Simulation summary

When KPrTe<sub>2</sub> [R-3m] is calculated with r2SCAN+rVV10, the number of electrons in occupied 3p states per K atom is 6.0, the band center ε_3p − E<sub>VBM</sub> of occupied K states is -13.58 eV, the number of electrons in occupied 5d states per Pr atom is 1.9, the number of electrons in occupied 5s states per Te atom is 1.7, the band center ε_5s − E<sub>VBM</sub> of occupied Te states is -9.90 eV and the number of electrons in occupied 5p states per Te atom is 4.8. We ran r2SCAN+rVV10 on Gd<sub>5</sub>Bi<sub>3</sub> [Pnma] and found that its number of electrons in occupied 5d states per Gd atom is 2.2, its barycentre of the filled part of the Gd 5d band referenced to the Fermi energy is -1.83 eV, its number of electrons in occupied 4f states per Gd atom is 7.0, its barycentre of the filled part of the Gd 4f band referenced to the Fermi energy is -5.76 eV, its number of electrons in occupied 6s states per Bi atom is 1.6 and its barycentre of the filled part of the Bi 6s band referenced to the Fermi energy is -11.21 eV. We ran r2SCAN on Ni<sub>2</sub>AsTe [P-6m2] and found that its number of electrons in occupied 5s states per Te atom is 1.8, its barycentre of the filled part of the Te 5s band referenced to the Fermi energy is -12.52 eV, its number of electrons in occupied 5p states per Te atom is 4.2 and its barycentre of the filled part of the Te 5p band referenced to the Fermi energy is -4.67 eV. We ran r2SCAN+rVV10 on bismuthyl nitrate [Aem2] and found that its number of electrons in occupied 2p states per O atom is 4.6 and its band center ε_2p − E<sub>VBM</sub> of occupied O states is -2.92 eV. We ran r2SCAN+rVV10 on Sr<sub>2</sub>NiRhGe<sub>2</sub> [Ibam] and found that its number of electrons in occupied 4p states per Ge atom is 3.3 and its barycentre of the filled part of the Ge 4p band referenced to the Fermi energy is -2.95 eV. We ran r2SCAN on NdMo<sub>2</sub>SbO<sub>9</sub> [C2/c] and found that its number of electrons in occupied 5d states per Nd atom is 1.1, its band center ε_5d − E<sub>VBM</sub> of occupied Nd states is -3.35 eV, its number of electrons in occupied 4d states per Mo atom is 3.4, its band center ε_4d − E<sub>VBM</sub> of occupied Mo states is -4.22 eV, its number of electrons in occupied 5s states per Sb atom is 1.5 and its band center ε_5s − E<sub>VBM</sub> of occupied Sb states is -5.64 eV. When NiRuZnAl [Pmmm] is calculated with r2SCAN, the number of electrons in occupied 3p states per Al atom is 2.3 and the barycentre of the filled part of the Al 3p band referenced to the Fermi energy is -3.99 eV. When Gd<sub>2</sub>AlGe<sub>2</sub> [C2/c] is calculated with r2SCAN, the number of electrons in occupied 4s states per Ge atom is 1.3, the barycentre of the filled part of the Ge 4s band referenced to the Fermi energy is -8.79 eV, the number of electrons in occupied 4p states per Ge atom is 2.9 and the barycentre of the filled part of the Ge 4p band referenced to the Fermi energy is -2.93 eV. When Ba<sub>5</sub>Bi<sub>5</sub>Sb<sub>2</sub> [C2/m] is calculated with r2SCAN+rVV10, the number of electrons in occupied 5s states per Sb atom is 1.9, the barycentre of the filled part of the Sb 5s band referenced to the Fermi energy is -8.96 eV, the number of electrons in occupied 5p states per Sb atom is 3.9 and the barycentre of the filled part of the Sb 5p band referenced to the Fermi energy is -2.42 eV. We ran r2SCAN on Y<sub>2</sub>Ni<sub>7</sub>P<sub>4</sub> [Pmn2<sub>1</sub>] and found that its number of electrons in occupied 4d states per Y atom is 2.3, its barycentre of the filled part of the Y 4d band referenced to the Fermi energy is -3.36 eV, its number of electrons in occupied 3d states per Ni atom is 8.9, its barycentre of the filled part of the Ni 3d band referenced to the Fermi energy is -2.38 eV, its number of electrons in occupied 3p states per P atom is 3.9 and its barycentre of the filled part of the P 3p band referenced to the Fermi energy is -5.16 eV. We ran r2SCAN+rVV10 on RaBiO<sub>2</sub>Br [Cmcm] and found that its number of electrons in occupied 4p states per Br atom is 5.7 and its band center ε_4p − E<sub>VBM</sub> of occupied Br states is -1.88 eV. We ran r2SCAN on Ti<sub>8</sub>Si<sub>2</sub>C<sub>3</sub>N<sub>3</sub> [P-3m1] and found that its number of electrons in occupied 2p states per N atom is 4.2 and its barycentre of the filled part of the N 2p band referenced to the Fermi energy is -5.65 eV. When MnTaTe<sub>5</sub> [Cmcm] is calculated with r2SCAN+rVV10, the number of electrons in occupied 3d states per Mn atom is 5.5, the barycentre of the filled part of the Mn 3d band referenced to the Fermi energy is -3.34 eV, the number of electrons in occupied 5d states per Ta atom is 4.0, the barycentre of the filled part of the Ta 5d band referenced to the Fermi energy is -2.87 eV, the number of electrons in occupied 5s states per Te atom is 1.9 and the barycentre of the filled part of the Te 5s band referenced to the Fermi energy is -11.43 eV. When FePd<sub>5</sub>Zn<sub>2</sub> [Pbam] is calculated with r2SCAN, the number of electrons in occupied 3d states per Fe atom is 6.4, the barycentre of the filled part of the Fe 3d band referenced to the Fermi energy is -4.07 eV, the number of electrons in occupied 4d states per Pd atom is 9.5, the barycentre of the filled part of the Pd 4d band referenced to the Fermi energy is -3.00 eV, the number of electrons in occupied 3d states per Zn atom is 10 and the barycentre of the filled part of the Zn 3d band referenced to the Fermi energy is -7.18 eV. When La2HfIr4Ge3 [P-4m2] is calculated with r2SCAN, the number of electrons in occupied 5d states per Ir atom is 8.0, the barycentre of the filled part of the Ir 5d band referenced to the Fermi energy is -3.04 eV, the number of electrons in occupied 4s states per Ge atom is 1.3, the barycentre of the filled part of the Ge 4s band referenced to the Fermi energy is -9.54 eV, the number of electrons in occupied 4p states per Ge atom is 2.8 and the barycentre of the filled part of the Ge 4p band referenced to the Fermi energy is -3.92 eV. When La<sub>3</sub>SnO [Imm2] is calculated with r2SCAN+rVV10, the number of electrons in occupied 5d states per La atom is 1.9, the barycentre of the filled part of the La 5d band referenced to the Fermi energy is -1.91 eV, the number of electrons in occupied 4f states per La atom is 0.2, the barycentre of the filled part of the La 4f band referenced to the Fermi energy is -2.05 eV, the number of electrons in occupied 5s states per Sn atom is 1.4 and the barycentre of the filled part of the Sn 5s band referenced to the Fermi energy is -7.08 eV. When Er<sub>2</sub>FeSi<sub>2</sub> [C2/m] is calculated with r2SCAN, the number of electrons in occupied 5d states per Er atom is 2.2, the barycentre of the filled part of the Er 5d band referenced to the Fermi energy is -2.48 eV, the number of electrons in occupied 3d states per Fe atom is 6.8, the barycentre of the filled part of the Fe 3d band referenced to the Fermi energy is -2.40 eV, the number of electrons in occupied 3p states per Si atom is 3.1 and the barycentre of the filled part of the Si 3p band referenced to the Fermi energy is -2.97 eV. When LiPbF<sub>3</sub> [R3c] is calculated with r2SCAN, the number of electrons in occupied 6s states per Pb atom is 1.9, the band center ε_6s − E<sub>VBM</sub> of occupied Pb states is -4.28 eV, the number of electrons in occupied 6p states per Pb atom is 0.7, the band center ε_6p − E<sub>VBM</sub> of occupied Pb states is -2.95 eV, the number of electrons in occupied 2p states per F atom is 5.7 and the band center ε_2p − E<sub>VBM</sub> of occupied F states is -2.18 eV. We ran r2SCAN on CaMnFeSi2 [I-4m2] and found that its number of electrons in occupied 3d states per Mn atom is 5.8, its barycentre of the filled part of the Mn 3d band referenced to the Fermi energy is -2.50 eV, its number of electrons in occupied 3d states per Fe atom is 6.8, its barycentre of the filled part of the Fe 3d band referenced to the Fermi energy is -2.36 eV, its number of electrons in occupied 3p states per Si atom is 3.5 and its barycentre of the filled part of the Si 3p band referenced to the Fermi energy is -2.98 eV. When Ba<sub>2</sub>Zn<sub>3</sub>In [Fmmm] is calculated with r2SCAN, the number of electrons in occupied 5p states per In atom is 3.5 and the barycentre of the filled part of the In 5p band referenced to the Fermi energy is -1.39 eV. We ran r2SCAN on WNi<sub>2</sub>Ir [Pmmn] and found that its number of electrons in occupied 5d states per W atom is 5.0, its barycentre of the filled part of the W 5d band referenced to the Fermi energy is -3.73 eV, its number of electrons in occupied 3d states per Ni atom is 8.8, its barycentre of the filled part of the Ni 3d band referenced to the Fermi energy is -2.29 eV, its number of electrons in occupied 5d states per Ir atom is 7.9 and its barycentre of the filled part of the Ir 5d band referenced to the Fermi energy is -4.01 eV. When Ti<sub>2</sub>FeNiPt<sub>2</sub>Ga<sub>2</sub> [P-4m2] is calculated with r2SCAN, the number of electrons in occupied 5d states per Pt atom is 8.9, the barycentre of the filled part of the Pt 5d band referenced to the Fermi energy is -4.57 eV, the number of electrons in occupied 4s states per Ga atom is 1.2, the barycentre of the filled part of the Ga 4s band referenced to the Fermi energy is -7.84 eV, the number of electrons in occupied 4p states per Ga atom is 2.7 and the barycentre of the filled part of the Ga 4p band referenced to the Fermi energy is -4.05 eV. When CsBiUO6 [Imma] is calculated with r2SCAN, the number of electrons in occupied 6d states per U atom is 1.7, the band center ε_6d − E<sub>VBM</sub> of occupied U states is -3.13 eV, the number of electrons in occupied 5f states per U atom is 2.4, the band center ε_5f − E<sub>VBM</sub> of occupied U states is -1.91 eV, the number of electrons in occupied 2p states per O atom is 4.7 and the band center ε_2p − E<sub>VBM</sub> of occupied O states is -1.97 eV. We ran r2SCAN+U+rVV10 on NaTlMn<sub>2</sub>I<sub>8</sub> [P-3] and found that its number of electrons in occupied 6s states per Tl atom is 2.0, its barycentre of the filled part of the Tl 6s band referenced to the Fermi energy is -4.63 eV, its number of electrons in occupied 6p states per Tl atom is 0.7, its number of electrons in occupied 3d states per Mn atom is 5.3, its barycentre of the filled part of the Mn 3d band referenced to the Fermi energy is -3.69 eV and its number of electrons in occupied 5p states per I atom is 5.4. We ran r2SCAN on Ti3Ni2RhGa3 [P-62m] and found that its number of electrons in occupied 3d states per Ti atom is 2.9, its barycentre of the filled part of the Ti 3d band referenced to the Fermi energy is -1.99 eV, its number of electrons in occupied 3d states per Ni atom is 8.8, its barycentre of the filled part of the Ni 3d band referenced to the Fermi energy is -2.30 eV, its number of electrons in occupied 4d states per Rh atom is 8.3 and its barycentre of the filled part of the Rh 4d band referenced to the Fermi energy is -3.20 eV. When SrMnIrAs<sub>2</sub> [I-4m2] is calculated with r2SCAN, the number of electrons in occupied 4p states per As atom is 4.0 and the barycentre of the filled part of the As 4p band referenced to the Fermi energy is -3.99 eV. We ran r2SCAN on Y<sub>2</sub>CoSn<sub>2</sub> [C2/m] and found that its number of electrons in occupied 4d states per Y atom is 2.1, its barycentre of the filled part of the Y 4d band referenced to the Fermi energy is -2.03 eV, its number of electrons in occupied 3d states per Co atom is 7.9, its barycentre of the filled part of the Co 3d band referenced to the Fermi energy is -1.83 eV, its number of electrons in occupied 5s states per Sn atom is 1.4 and its barycentre of the filled part of the Sn 5s band referenced to the Fermi energy is -7.78 eV. We ran r2SCAN+rVV10 on CsTlPdCl<sub>4</sub> [Pmmm] and found that its number of electrons in occupied 5p states per Cs atom is 6.0, its band center ε_5p − E<sub>VBM</sub> of occupied Cs states is -6.84 eV, its number of electrons in occupied 6s states per Tl atom is 2.0, its band center ε_6s − E<sub>VBM</sub> of occupied Tl states is -3.12 eV, its number of electrons in occupied 6p states per Tl atom is 0.7 and its number of electrons in occupied 4d states per Pd atom is 8.8. We ran r2SCAN on Ti3NiIr2Al3 [P-62m] and found that its number of electrons in occupied 3d states per Ti atom is 2.8, its barycentre of the filled part of the Ti 3d band referenced to the Fermi energy is -2.31 eV, its number of electrons in occupied 3d states per Ni atom is 8.9, its barycentre of the filled part of the Ni 3d band referenced to the Fermi energy is -2.40 eV, its number of electrons in occupied 5d states per Ir atom is 8.0 and its barycentre of the filled part of the Ir 5d band referenced to the Fermi energy is -3.49 eV. When CoPt<sub>4</sub>Cu [P4/mmm] is calculated with r2SCAN, the number of electrons in occupied 3d states per Co atom is 7.6, the barycentre of the filled part of the Co 3d band referenced to the Fermi energy is -2.85 eV, the number of electrons in occupied 5d states per Pt atom is 9.0, the barycentre of the filled part of the Pt 5d band referenced to the Fermi energy is -3.33 eV, the number of electrons in occupied 3d states per Cu atom is 9.7 and the barycentre of the filled part of the Cu 3d band referenced to the Fermi energy is -2.41 eV. We ran r2SCAN+rVV10 on K<sub>2</sub>TeI<sub>4</sub>Cl<sub>2</sub> [C2/m] and found that its number of electrons in occupied 3p states per K atom is 6.0, its band center ε_3p − E<sub>VBM</sub> of occupied K states is -13.10 eV, its number of electrons in occupied 5s states per Te atom is 2.0, its band center ε_5s − E<sub>VBM</sub> of occupied Te states is -11.06 eV, its number of electrons in occupied 5p states per Te atom is 3.0 and its number of electrons in occupied 5p states per I atom is 5.4. When LaIn<sub>2</sub>Sb [P4/mmm] is calculated with r2SCAN+rVV10, the number of electrons in occupied 5p states per In atom is 1.7, the barycentre of the filled part of the In 5p band referenced to the Fermi energy is -2.92 eV, the number of electrons in occupied 5s states per Sb atom is 1.6, the barycentre of the filled part of the Sb 5s band referenced to the Fermi energy is -9.26 eV, the number of electrons in occupied 5p states per Sb atom is 3.2 and the barycentre of the filled part of the Sb 5p band referenced to the Fermi energy is -2.78 eV.